Task: estimate the r2SCAN meta-GGA result for a (51-2)-oriented surface of BaP2Pd3 (space group C2/m, No. 12) (remark: perhaps lowered by a distortion).
Answer: specific surface energy 0.76 J m⁻²

Task: estimate the r2SCAN meta-GGA result for HfPTi (space group Pnma, No. 62).
Answer: formation energy from the elements -1.21 eV per atom

Q: What does PBEsol+DMFT at 600 K give for Ba3MnN3 (space group P63/m)?
A: The magnetic-ion PDOS normalized to the total DOS at the poorer DMFT gap edge (0 when the gap is absent or determined by a wide band) is 0.00 %.

Task: estimate the r2SCAN+rVV10 result for fluorite-type PtSn2 (space group Fm-3m).
Answer: rigidity modulus 28.6 GPa and tensile modulus 79 GPa

Task: estimate the r2SCAN meta-GGA result for Au2OY4 (space group I4/mmm, No. 139).
Answer: formation energy from the elements -1.44 eV per atom

Task: estimate the r2SCAN+rVV10 result for a (101)-oriented surface of Bi16O25 (space group I-42m, No. 121).
Answer: specific surface energy 0.42 J m⁻²

Q: What does r2SCAN+U give for F6K2MnNa (space group I4/mmm, No. 139) (remark: the magnetic order is undecided)?
A: The net magnetic moment μ is 0.40 μ_B/atom.

Q: What does r2SCAN meta-GGA give for TiP (space group I41md)?
A: The mean atomic volume is 15.6 Å3/atom.

Task: estimate the r2SCAN meta-GGA result for Fe4CoGa (space group P3m1).
Answer: formation energy from the elements -0.11 eV per atom

Task: estimate the r2SCAN meta-GGA result for Na3O8V3 (space group P-3m1, No. 164).
Answer: density 3.32 g/cm^3 and E_coh 5.33 eV per atom

Q: What does r2SCAN meta-GGA give for L11 CuNi (remark: the magnetic order is undecided)?
A: The largest atomic magnetic moment is 0.45 μB, the magnetization is 0.00 T, the absolute value of the spin polarization at EF is 0.00 % and the energy gain of the FM state over the most stable alternative spin configuration is -3 meV per magnetic atom.

Q: What does r2SCAN meta-GGA give for a (211)-oriented surface of AlCo2Ge (space group Fm-3m, No. 225)?
A: The specific surface energy is 1.91 J m⁻².

Q: What does r2SCAN meta-GGA give for CaGeN (space group P4/nmm, No. 129)?
A: The compression modulus is 89 GPa.

Q: What does r2SCAN+rVV10 give for As3SbTe6 (space group P2_1/m, No. 11)?
A: The formation energy from the elements is -0.01 eV per atom.

Q: What does r2SCAN+DMFT at 600 K with a fixed double counting, paramagnetic give for FeGaMn (space group Pnma, No. 62)?
A: The paramagnetic DMFT band gap is 0.0 eV, the largest DMFT instantaneous local moment m_inst along the spin quantisation axis is 3.26 μB and the long-time local moment from DMFT is 2.92 μB.

Task: estimate the HSE06 hybrid DFT result for AlGa2PSe3 (space group Cm, No. 8).
Answer: theoretical VBM–CBM gap 1.59 eV

Task: estimate the r2SCAN meta-GGA result for Rh3Sn5Th2 (space group Cmc2_1, No. 36).
Answer: rigidity modulus 48 GPa and tensile modulus 127 GPa

Task: estimate the r2SCAN meta-GGA result for cubic inverse perovskite Ca3GeO.
Answer: density 3.33 g/cm^3 and E_coh 4.34 eV per atom

Task: estimate the HSE06 hybrid DFT result for IrPS (space group P2_13, No. 198).
Answer: mean atomic volume 14.9 Å3/atom

Task: estimate the r2SCAN meta-GGA result for Al4BaO8Sr (space group Imm2, No. 44).
Answer: rigidity modulus 53 GPa and tensile modulus 133 GPa

Q: What does r2SCAN meta-GGA give for indium orthoarsenate (space group I4_1/a, No. 88)?
A: The rigidity modulus is 58 GPa and the tensile modulus is 154 GPa.

Q: What does r2SCAN meta-GGA give for Ir3Li (space group Imm2, No. 44)?
A: The net magnetic moment μ is 0.00 μ_B/atom.

Task: estimate the r2SCAN meta-GGA result for a (100)-oriented surface of CoNb4Si (space group P4/mcc, No. 124) (spin-restricted).
Answer: work function 4.31 eV

Task: estimate the r2SCAN+rVV10 result for O3SrZn2 (space group Immm, No. 71).
Answer: mean atomic volume 12.2 Å3/atom